Cl$_6$Li$_2$RbY in R$\bar{3}$, under +5.4% shear between [0001] and [1$\bar{1}$00]
functional: hybrid DFT (HSE06)
theoretical band gap: 6.74 eV